DFT results

compound; symmetry; system; functional; energy release (−ΔE) on reactive uptake of H₂O [eV per molecule]; first-step gravimetric H₂O capacity [%]
K5IO6; Cm; species: H2O; r2SCAN; 1.02; 4.3